First-principles data

## bare non-crystalline HfO₂, surface Hf atom (bonded to 5 O, and to Cl of the adsorbate; 1.7 Å below the adsorbate-free surface's top heavy atom) beside reacted HfCl4 (split into Cl3Hf (on Hf and O) and Cl (on Hf)), coverage 0.84 per nm²
PBEsol ΔSCF on r2SCAN+rVV10 geometries results
remark: its lab check passed, but had no case like this; one small patch, and a learned potential made the glass; other products may be lower; less sure for a transition metal in a compound
Hf 4f7/2 core-level shift with respect to the substrate line: 0.24 eV